DFT results

crystal	space group	method	computed Eg [eV]
ZnGa2O4	Imma	GW (G₀W₀@r2SCAN)	3.95
tetragonal InCu₃Te₄	No. 115	r2SCAN+rVV10	0.00
monoclinic PuYK₂S₄	No. 10	HSE06	2.06
orthorhombic perovskite lanthanum yttrium oxide	-	HSE06	6.31